Calculated properties

Crystal  Symmetry  Theory  Result
Mg3Ga4Al2Te12  P1  DFT-r2SCAN  density 4.39 g/cm³; cohesive energy 3.05 eV/atom
Gd₃TiO₆  Ia3̄, #206  DFT-r2SCAN  density 7.08 g/cm³; energy above competing phases 96 meV/atom; cohesive energy 6.89 eV/atom
CsSc₁₂Si₂Te₁₂  P2₁/m, #11  r²SCAN+rVV10  density 4.94 g/cm³; energy above competing phases 37 meV/atom; cohesive energy 4.68 eV/atom; states at Fermi level 0.53 per eV per atom
Sc₃ZrC₃  I4₁32, #214  DFT-PBEsol  density 4.25 g/cm³; energy above competing phases 36 meV/atom; states at Fermi level 0.30 per eV per atom